DFT results

Crystal & Symmetry & System & lab value & Functional & Remark & Result \\
\hline
InTe (indium monotelluride) & Fm-3m & - & - & MS-B86bl & - & density of states within about 0.4 eV of the Fermi level 0.438 states/eV per atom \\
AlGa5P2As4 & C2/m & - & - & HSE & - & formation energy -0.06 eV per atom \\
FeIr2Rh & Pmm2 & (110) face, 6.5-Å-thick slab & - & GGA-PBEsol & not the ground state & density of states within about 0.2 eV of the Fermi level 1.215 states/eV per atom; spin polarisation near the Fermi level 3.31 %; largest spin moment on one atom 2.711 μB \\
Sr6Cd4GeP7 & P1 & middle pair & - & optPBE-vdW & - & calculated gap between filled and empty levels 0.000 eV \\
Fe3Co2Ni3 & P4mm & - & - & SevenNet-l3i5 (machine-learned potential) & - & shear modulus (Hill average) 99.23 GPa; Young's modulus (Hill average) 252.3 GPa; elastic constant C11 321.4 GPa; elastic constant C12 23.79 GPa; elastic constant C13 189.6 GPa; elastic constant C33 330.4 GPa \\
PbO2 (lead dioxide) & - & (110) film, roughly 9 angstroms thick & - & vdW-DF2 & - & electron affinity 7.00 eV \\
purple plague (AuAl2) & - & germanium atom occupying a gold lattice site (GeAu), substitution level 1/8 & - & rev-vdW-DF2 & - & density of states within about 0.4 eV of the Fermi level 0.255 states/eV per atom \\
TiS (titanium monosulfide) & P63/mmc & carbon atom occupying a sulfur lattice site (CS), substitution level 1/18 & - & GGA-PBEsol & - & substitution energy 2.78 eV \\
CrGe (chromium monogermanide) & - & (10-10) film, roughly 12 angstroms thick & - & HISS & - & calculated band gap 0.00 eV \\
Na2GeSe3 & P21/c & phosphorus atom occupying a selenium lattice site (PSe) (site 2 of 3), substitution level 1/12 & - & PET-OMat-S (machine-learned potential) & - & substitution energy 2.24 eV \\
L12 AlCu3 & - & - & - & AM05 & - & calculated band gap 0.00 eV \\
L10 CoPt & P4/mmm & Zr substituting for Co, 1 in 16 & - & HSE & doubtful: it includes the strain energy of another functional's geometry & substitution energy -2.99 eV \\
CaSiN2 (calcium silicon nitride) & I-42d & - & CaSiN2 (orthorhombic, Pbca): optical gap = 4.16 eV (approximate value, diffuse reflection spectrum) & MS1 & - & calculated smallest direct gap 4.746 eV \\
Ni8Cu & I4/mmm & neutral Cu-on-Ni antisite (next to 2 Cu and 10 Ni), 27-atom cell, Ni-rich & - & SevenNet-0 (machine-learned potential) & - & formation energy -0.09 eV \\
Ni3GeSi & P-6m2 & (11-20) face, 5.7-Å-thick slab & - & vdW-DF & doubtful: it includes the strain energy of another functional's geometry & surface energy 1.43 J/m² \\
CuNiV2O7 & Cc & - & - & r2SCAN+rVV10 & doubtful & hole mass (harmonic mean over directions) 2.043 m_e \\
α-boron & R-3m & (10-11) face, 8.0-Å-thick slab & bulk B (β-rhombohedral, R-3m): band gap = 1.56 eV & HSE & - & calculated band gap 0.00 eV \\
PtS (platinum(II) sulfide) & P42/m & tin atom occupying a sulfur lattice site (SnS), substitution level 1/16 & - & OFR2 & - & calculated gap between filled and empty levels 0.119 eV \\
MgCu4P2 & - & (001) film, ca. 9 Å thick, in the ordered crystal's own setting & - & HSE & - & calculated band gap 0.00 eV \\
Sc2S3 (scandium(III) sulfide) & R-3 & neutral scandium self-interstitial (Sc_i), periodic cell with 30 atoms & - & AM05 & doubtful & net spin moment of the cell 0.102 μB; largest spin moment on one atom 0.019 μB \\
Ba4Bi2S & C2/m & neutral S interstitial, 28-atom cell, from the pure elements & - & SCAN+rVV10 & doubtful: it includes the strain energy of another functional's geometry & formation energy -2.14 eV \\
AgNCO & P21/m & platinum atom occupying a silver lattice site (PtAg), substitution level 1/8 & - & rVV10 & - & calculated widest gap near the Fermi level 2.257 eV; calculated gap between filled and empty levels 0.039 eV \\
TiSn2Pt2Se10 & P3m1 & neutral interstitial lithium (Li_i), periodic cell with 45 atoms & - & r2SCAN+rVV10 & - & largest shift of a host atom 0.189 Å \\
ZrNiSi & Imm2 & hafnium atom occupying a zirconium lattice site (HfZr) (site 1 of 2), substitution level 1/8 & - & SevenNet-l3i5 (machine-learned potential) & - & substitution energy 0.06 eV \\
LaAuO3 & P21/m & - & - & HSEsol & - & calculated smallest direct gap 3.500 eV \\
CsCaI3 (cesium calcium iodide) & Cmcm & selenium atom occupying an iodine lattice site (SeI) (5-fold site), substitution level 1/18 & - & HSE & - & lattice constant a 4.671 Å; lattice constant b 16.08 Å; lattice constant c 12.05 Å; mean distance from the doped site to its 2 nearest neighbours 2.976 Å; change in volume per atom -0.687 % \\
BGe5N8 & P1 & distant pair & - & r2SCAN+D3(BJ)-ATM & doubtful: the reference from which the result counts may be unsound & interaction energy of the pair (negative for attraction) -0.255 eV \\
Ge5Si3C6 & Cm & - & - & HSE03 & - & density of states within about 0.4 eV of the Fermi level 0.096 states/eV per atom \\
Ca3Pd4Sn2 & C2/m & (010) surface, 6.8 Å film & - & vdW-DF2 & - & work function 4.04 eV \\
Mg2La3In4 & C2/m & - & - & DFT-LDA & doubtful: it includes the strain energy of another functional's geometry & formation energy -0.48 eV per atom \\
TaNb2N3 & P21/m & hydrogen atom occupying a nitrogen lattice site (HN) (next to 2 Nb and 4 Ta), substitution level 1/12 & - & GGA-PBEsol & - & density of states within about 0.4 eV of the Fermi level 0.339 states/eV per atom \\
CrIr & P-6m2 & (11-20) face, 9.3-Å-thick slab & - & r²SCAN & doubtful: the cells may be in different spin or electronic states, so their differences needn't come from the stated change & mean distance to the nearest neighbour 2.446 Å; distance between the film's outermost nuclei 7.885 Å; shortest distance between two atoms 2.311 Å \\